First-principles data

At the transition-state theory with Eckart tunneling on ωB97M-V//ωB97X-D3(BJ) level, the protolysis reaction TaF$_{5}$(g) + (CH$_{3}$)$_{3}$CNH$_{2}$(g) → Ta((CH$_{3}$)$_{3}$CNH)F$_{4}$(g) + HF(g) (remark: this method missed its lab check on rates; the pair may be trapped as a complex) shows a high-pressure-limit log₁₀(reaction efficiency per collision) at 100 °C of -10.5, a high-pressure-limit log₁₀(reaction efficiency per collision) at 200 °C of -9.3, a high-pressure-limit log₁₀(reaction efficiency per collision) at 300 °C of -8.5 and a high-pressure-limit log₁₀(reaction efficiency per collision) at 400 °C of -7.9.
According to transition-state theory on optB88-vdW//r2SCAN+rVV10, the reaction Mo(MeCp)(CO)2(NO) → O* + C8H7MoNO2* (Mo(MeCp)(CO)2(NO) = dicarbonyl(methylcyclopentadienyl)(nitrosyl)molybdenum) on W(110) (clean surface) (in-plane cell area 1.13 nm², pressure of the gas 10 Pa) (remark: r2SCAN+rVV10 missed its lab check on sticking probabilities; an upper limit; no saddle was found) has a log10 of the reaction probability per impingement at T = 250 °C of 0.0.
At the transition-state theory on optB88-vdW//r2SCAN+rVV10 level, the reaction [C4H10N]* + Ru(tmm)(CO)3 → [C4H10N]Ru(tmm)(CO)2* + CO (Ru(tmm)(CO)3 = tricarbonyl(trimethylenemethane)ruthenium) at a full inhibitor layer of butylamine (bound by BuNH2 → C4H10N* + ½ H2; 5.6 per nm²) on clean TiN(100) surface (in-plane cell area 1.78 nm², pressure of the gas 10 Pa) (remark: not checked against measurements; from a constrained structure, not a true saddle; with estimated vibrations) shows a log10 of the reaction probability per impingement at T = 250 °C of -40.4.
At the transition-state theory with Eckart tunneling on ωB97M-V//ωB97X-D3(BJ) level, the gas-phase reaction Al(CH3CH(CH3)O)(CH3)2 + cyclo[OSiH2OSiH2OSiH2] → Al(OSiH2OSiH2OSiH2OCH(CH3)2)(CH3)2 (second reactant: a molecular model of a siloxane ring of three Si; surface modeled: silica) (remark: not checked against measurements; overstated, as the saddle lies below the reactants) shows a high-pressure-limit log₁₀(reaction efficiency per collision) at 100 °C of 0.0, a high-pressure-limit log₁₀(reaction efficiency per collision) at 200 °C of 0.0, a high-pressure-limit log₁₀(reaction efficiency per collision) at 300 °C of -0.3 and a high-pressure-limit log₁₀(reaction efficiency per collision) at 400 °C of -1.1.
At the transition-state theory on optB88-vdW//r2SCAN+rVV10 level, the reaction [C4H9O3P]H* + Mo(NtBu)2(NMe2)2 → [C4H9O3P]Mo(NtBu)2(NMe2)* + HNMe2 (Mo(NtBu)2(NMe2)2 = bis(tert-butylimido)bis(dimethylamido)molybdenum) at a full inhibitor layer of butylphosphonic acid (bound by BuPO3H2 + OH* → PC4H10O3* + H2O; 5.4 per nm²), less one molecule per cell, on amorphous Al2O3 with 7.2 OH per nm² (1.11 nm² cell, gas at 10 Pa) (remark: not checked against measurements; an upper limit; one patch of a glass that a learned potential made; the reference layer relaxed to a lower form; the slab has a lower form; with estimated vibrations) shows a log10 of the reaction probability per impingement at T = 250 °C of 0.0.
At the transition-state theory with Eckart tunneling on ωB97M-V//ωB97X-D3(BJ) level, the gas-phase addition of Si$_{2}$H$_{6}$ to WO$_{2}$Cl$_{2}$ to form WO(SiH$_{3}$O)(SiH$_{3}$)Cl$_{2}$ (remark: not checked against measurements; may be far slower at low pressure) shows a high-pressure-limit log₁₀(reaction efficiency per collision) at 100 °C of -21.7, a high-pressure-limit log₁₀(reaction efficiency per collision) at 200 °C of -18.3, a high-pressure-limit log₁₀(reaction efficiency per collision) at 300 °C of -16.1 and a high-pressure-limit log₁₀(reaction efficiency per collision) at 400 °C of -14.5.
According to transition-state theory with Eckart tunneling on ωB97M-V//ωB97X-D3(BJ), the gas-phase reaction WF6 + Si(OOH)(OSiH3)3 → W(OOSi(OSiH3)3)F5 + HF (second reactant: a molecular model of a hydroperoxide; surface modeled: silica) (remark: not checked against measurements) has a high-pressure-limit log₁₀(reaction efficiency per collision) at 100 °C of -16.8, a high-pressure-limit log₁₀(reaction efficiency per collision) at 200 °C of -14.6, a high-pressure-limit log₁₀(reaction efficiency per collision) at 300 °C of -13.3 and a high-pressure-limit log₁₀(reaction efficiency per collision) at 400 °C of -12.3.
At the transition-state theory with Eckart tunneling on ωB97M-V//ωB97X-D3(BJ) level, the gas-phase abstraction Ir(EtCp)(cod) + CH3 → Ir(cyclo[C(CH2CH2)CHCHCHCH])(cod) + CH4 (cod: 1,5-cyclooctadiene) (remark: not checked against measurements) shows a high-pressure-limit log₁₀(reaction efficiency per collision) at 100 °C of -11.0, a high-pressure-limit log₁₀(reaction efficiency per collision) at 200 °C of -9.9, a high-pressure-limit log₁₀(reaction efficiency per collision) at 300 °C of -9.0 and a high-pressure-limit log₁₀(reaction efficiency per collision) at 400 °C of -8.3.
According to transition-state theory with Eckart tunneling on ωB97M-V//ωB97X-D3(BJ), the gas-phase reaction HfCpCl3 + SiH3NHSiH3 → Hf(N(SiH3)2)CpCl2 + HCl (second reactant: a molecular model of an imide bridge; surface modeled: silicon nitride) (remark: not checked against measurements) has a high-pressure-limit log₁₀(reaction efficiency per collision) at 100 °C of -17.4, a high-pressure-limit log₁₀(reaction efficiency per collision) at 200 °C of -15.3, a high-pressure-limit log₁₀(reaction efficiency per collision) at 300 °C of -13.9 and a high-pressure-limit log₁₀(reaction efficiency per collision) at 400 °C of -12.9.
According to transition-state theory on r2SCAN+rVV10, the reaction O-H* + BCl3 → O-BCl2* + HCl on a-HfO$_{2}$ slab with 6.7 surface OH per nm² (in-plane cell area 1.19 nm², pressure of the gas 10 Pa) (remark: this method missed its lab check on sticking probabilities; one patch of a glass that a learned potential made; the products lie above the transition state; the saddle covers only an earlier part of the step; with estimated vibrations) has a log10 of the reaction probability per impingement at T = 250 °C of 0.0.
According to transition-state theory on optB88-vdW//r2SCAN+rVV10, the reaction O-H* + MoCl5 → O-MoCl4* + HCl at a full inhibitor layer of butylphosphonic acid (bound by BuPO3H2 + OH* → PC4H10O3* + H2O; 5.6 per nm²), less one molecule per cell, on Cu$_{2}$O(100) model of the Cu native oxide, with 5.6 bridging OH sites per nm² (in-plane cell area 1.43 nm², pressure of the gas 10 Pa) (remark: not checked against measurements; a higher saddle may lie on the way; a surface atom is drawn up, over an unknown barrier; an unconfirmed saddle; the reference layer relaxed to a lower form; with estimated vibrations) has a log10 of the reaction probability per impingement at T = 400 °C of -7.2.
According to transition-state theory with Eckart tunneling on ωB97M-V//ωB97X-D3(BJ), the silylation channel of the gas-phase TaBr$_{5}$ + SiHCl$_{3}$ reaction leading to Ta(SiCl$_{3}$)Br$_{4}$ + HBr (remark: not checked against measurements) has a high-pressure-limit log₁₀(reaction efficiency per collision) at 100 °C of -25.8, a high-pressure-limit log₁₀(reaction efficiency per collision) at 200 °C of -21.7, a high-pressure-limit log₁₀(reaction efficiency per collision) at 300 °C of -19.0 and a high-pressure-limit log₁₀(reaction efficiency per collision) at 400 °C of -17.0.
At the transition-state theory with Eckart tunneling on ωB97M-V//ωB97X-D3(BJ) level, the gas-phase addition of H$_{2}$ to MoOCl$_{4}$ to form MoH(OH)Cl$_{4}$ (remark: not checked against measurements; may be far slower at low pressure) shows a high-pressure-limit log₁₀(reaction efficiency per collision) at 100 °C of -31.9, a high-pressure-limit log₁₀(reaction efficiency per collision) at 200 °C of -26.4, a high-pressure-limit log₁₀(reaction efficiency per collision) at 300 °C of -22.5 and a high-pressure-limit log₁₀(reaction efficiency per collision) at 400 °C of -19.7.
At the transition-state theory on HSE06-D3(BJ)//r2SCAN+rVV10 level, the reaction MoCl4* + H2 → MoHCl3* + HCl on amorphous SiO2 with 4.1 OH per nm², carrying the product of O-H* + MoCl5 → O-MoCl4* + HCl (1.45 nm² cell, gas at 10 Pa) (remark: not checked against measurements; from a constrained structure, not a true saddle; one patch of a glass that a learned potential made; the precursor's own reaction is doubtful; the slab has a lower form; with estimated vibrations) shows a log10 of the reaction probability per impingement at T = 250 °C of -8.3.
According to transition-state theory with Eckart tunneling on ωB97M-V//ωB97X-D3(BJ), the gas-phase addition VOCl3 + H2O → V(OH)2Cl3 (remark: not checked against measurements; may be far slower at low pressure) has a high-pressure-limit log₁₀(reaction efficiency per collision) at 100 °C of -24.0, a high-pressure-limit log₁₀(reaction efficiency per collision) at 200 °C of -20.0, a high-pressure-limit log₁₀(reaction efficiency per collision) at 300 °C of -17.3 and a high-pressure-limit log₁₀(reaction efficiency per collision) at 400 °C of -15.3.
According to transition-state theory with Eckart tunneling on ωB97M-V//ωB97X-D3(BJ), the gas-phase abstraction Rh(cod)Cp + CH3 → Rh(cyclo[CH2CH2CHCHCH2CHCHCH])Cp + CH4 (cod: 1,5-cyclooctadiene) (remark: not checked against measurements) has a high-pressure-limit log₁₀(reaction efficiency per collision) at 100 °C of -8.4, a high-pressure-limit log₁₀(reaction efficiency per collision) at 200 °C of -7.6, a high-pressure-limit log₁₀(reaction efficiency per collision) at 300 °C of -7.0 and a high-pressure-limit log₁₀(reaction efficiency per collision) at 400 °C of -6.6.